monoclinic CeSr2I6 in C2/m
functional: r2SCAN+rVV10
mean atoms-in-molecules (AIM) charge on Sr: 1.52 e
mean atoms-in-molecules (AIM) charge on Ce: 1.54 e
mean atoms-in-molecules (AIM) charge on I: -0.76 e